Simulation summary

[r2SCAN shifted to the HSE06 gap] Ta₂Sm₄Na₂K₂O₁₃ in C2/c: refractive index (589 nm, 44° from c) = 1.89, principal refractive index at 589 nm (18° from a) = 1.89, refractive index n_b at 589 nm = 1.90
[DFT-r2SCAN] intermetallic ScNiRhPd in Pmmm: free-carrier plasma energy without interband screening = 4.94 eV, lowest bare plasma energy over all polarisations = 4.76 eV, first (lowest) plasmon energy = 10.10 eV, fraction of incident sunlight absorbed by an opaque specimen = 42 %, visible light transmittance of a 10 nm film = 17 %, width of the hyperbolic region = 0.00 eV
[DFT-r2SCAN] intermetallic ScCoAl₃ in Pnma: elastic constant C44 = 82.4 GPa, elastic constant C55 = 31.3 GPa, elastic constant C66 = 79.3 GPa
[DFT-HSE06] CoU₂F₁₀·8H₂O in P2₁/c: size of the largest magnetic moment inside any cobalt atomic sphere = 2.66 μ_B, size of the largest magnetic moment inside any uranium atomic sphere = 1.68 μ_B